## rhombohedral ordered Mg0.375Cd0.625S [R3m, rhombohedral]
DFT (PBEsol) results
formation energy: -0.9 eV/atom